Calculated properties

LuSn₂ (001) (space group Cmcm), film thickness 6.4 Å | HSE06 | electron work function: 4.05 eV
Zr₆BiSb (space group Pm-3), Ag on the Bi site, on 1 of 4 sublattice sites | PBEsol | substitutional energy: 0.81 eV
ThCd₂ (11-20) (space group P6/mmm), film thickness 5.0 Å | PBEsol | specific surface energy: 1.06 J/m²
KAg2SbSe4 (space group I-42m), (100) surface, 17.5 Å film | r2SCAN (remark: doubtful: the cells may differ in a second way, such as a distortion that only some of them made, so their differences needn't come from the stated change) | calculated lowest direct band-gap energy E_dir: 0.679 eV
V4O3F5 (space group Imm2), Ti substituting for V (next to 3 F and 3 O), 1 in 12 | HSE06 | substitutional energy: -1.00 eV
CaSrZnBi₂ (space group Cmc2₁) | r2SCAN | formation enthalpy: -0.79 eV per atom
ScAsTe, (010) thin film, roughly 8 angstroms thick, using the ordered phase's crystallographic axes, outermost arsenic atoms replaced by phosphorus | PBEsol | CBM depth below vacuum: 4.35 eV
TiTaIr₂Co₄ (space group P4mm) | vdW-DF2 | density of electronic states g(E) within roughly 0.4 eV on either side of the Fermi level: 1.019 states/eV per atom
YNi₄Sn₆ (space group I-42m) | PBEsol | incompressibility: 99 GPa
Ti₃WCu₂ (space group P4/mmm), Pd on the Cu site, 12.5% Pd doping | r2SCAN+SOC | density of electronic states g(E) within roughly 0.4 eV on either side of the Fermi level: 1.058 states/eV per atom
Y3Ag3SnSe8 (space group R-3m), Cd substituting for Ag, 1 in 6 | HSE06 (remark: doubtful: it includes the strain energy of another functional's geometry) | substitutional energy: -0.66 eV
RbIn₄I₅ (100) (space group I4/m), film thickness 10.9 Å | LDA | VBM depth below vacuum: 4.72 eV
alpha-PbO2-type SnO₂ (110), film thickness 3.7 Å | r2SCAN | specific surface energy: 1.31 J/m²
SrSn₂Ge₂ (11-20) (space group P-3m1), film thickness 9.6 Å | HSE06 | electron work function: 3.80 eV
Hf₃SnSe₈ (space group P2/m), 2D sheet, 2 layers thick | optB86b-vdW | calculated energy gap: 0.00 eV
WMoGe₂Si₂ (space group P4/mmm) | r2SCAN+SOC | density of electronic states g(E) within roughly 0.4 eV on either side of the Fermi level: 0.152 states/eV per atom
NaSnBr₃, 2D sheet | r2SCAN | a-axis length: 4.279 Å | b-axis length: 7.429 Å | vertical height h between the lowest and highest atoms: 7.161 Å
Na₃POS₃ (space group Cmc2₁), neutral interstitial P, 32 atoms per supercell | r2SCAN (remark: doubtful) | calculated largest eigenvalue gap in the neighborhood of the Fermi level: 1.480 eV
MnAl6 (space group Cmcm) | HSE06 | density of electronic states g(E) within roughly 0.4 eV on either side of the Fermi level: 0.217 states/eV per atom
AlBNP (11-20) (space group P3m1), film thickness 4.7 Å | LDA | VBM depth below vacuum: 5.54 eV
Ba₆PtAu₂P (space group R3), neutral Au vacancy defect (site 2 of 2), 40 atoms per supercell | rev-vdW-DF2 | density of electronic states g(E) within roughly 0.4 eV on either side of the Fermi level: 0.748 states/eV per atom
MgSi₂O₅ (001) (space group Cmcm), film thickness 9.6 Å | r2SCAN | CBM depth below vacuum: 3.49 eV
CoNiCu3, (11-20) film, about 7 Å thick, with Pt for the outermost Co | HSE06 | density of electronic states g(E) within roughly 0.2 eV on either side of the Fermi level: 0.269 states/eV per atom | spin polarisation of the electronic states near the Fermi level: -4.64 % | highest spin magnetic moment among all atomic sites: 2.208 μB
Ag2TeI4 (space group I4/m) | LDA | calculated lowest direct band-gap energy E_dir: 1.416 eV